DFT-r2SCAN run on monoclinic Mg2 N3 Ta1 (#9) finished: net spin moment = 0.00 Bohr magnetons per atom
DFT-PBE run on hexagonal Au2 Ba1 (#191) finished: formation energy per atom = -0.76 eV atom⁻¹
DFT-r2SCAN run on orthorhombic C2 K2 O4 (#55) finished: net spin moment = 0.00 Bohr magnetons per atom
DD-r²SCANH with spin-orbit coupling run on orthorhombic Cs2 Ni1 O4 (#62) finished: computed energy band gap = 3.80 eV
DFT-r2SCAN run on tetragonal Cu1 Pt1 Zn1 (#107) finished: B0 = 179 GPa
DFT-HSE06 run on orthorhombic Ba1 Lu2 Mg1 O5 (#71) finished: cell volume per atom = 13.2 A^3/atom
r²SCAN+rVV10 run on tetragonal Pd1 Pt5 Th1 U1 (#123) (remark: the magnetic order is undecided) finished: net spin moment = 0.00 Bohr magnetons per atom
DFT-r2SCAN run on L12 LaPb3 (Pm-3m) finished: calculated density = 10.43 g cm⁻³, decomposition energy (negative if stable) = -18 meV atom⁻¹, E_coh = 3.65 eV atom⁻¹, density of states at the Fermi energy = 0.74 per eV per atom
DFT-r2SCAN run on triclinic Mo1 Nb1 O5 (#2) finished: maximum local magnetic moment = 0.39 μ_B, magnetisation μ0M = 0.12 T
DFT-HSE06 run on CsHg3Cl5 (I4mm) finished: computed energy band gap = 1.98 eV
an independent-particle absorption spectrum (r²SCAN, shifted to HSE06's gap) run on monoclinic B2 Cl1 La1 O4 (#5), gap: HSE06, wavelength: 589, thickness: 500 finished: computed absorption onset relative to the band gap = 0.06 eV, spread in the absorption edge across light polarizations = 0.05 eV, optical absorption coefficient α at 589 nm = 0.00 per μm, maximum theoretical power conversion efficiency (PCE) of a solar absorber layer 500 nm thick = 0.0 %, index of refraction n for 589 nm light = 1.77, birefringence Δn at 589 nm = 0.043
DFT-PBE run on monoclinic Au1 I3 K1 (#12) finished: net spin moment = 0.00 Bohr magnetons per atom
DFT-PBE run on orthorhombic Ba1 Te4 U2 (#63) finished: net spin moment = 0.84 Bohr magnetons per atom
DFT-PBE run on hexagonal Ge1 La1 Li1 (#186) finished: calculated density = 5.13 g cm⁻³, decomposition energy (negative if stable) = 17 meV atom⁻¹, E_coh = 3.86 eV atom⁻¹, density of states at the Fermi energy = 0.09 per eV per atom
a fit to the RPA's screening (on r²SCAN's bands) run on orthorhombic B1 N1 (#44) finished: inverse screening radius = 1.16 Å⁻¹
DFT-r2SCAN run on monoclinic Cr1 F6 Mo1 (#14) finished: maximum local magnetic moment = 2.37 μ_B, magnetisation μ0M = 0.00 T, energy gain of the FM state over the most stable alternative spin configuration = -17 meV per magnetic atom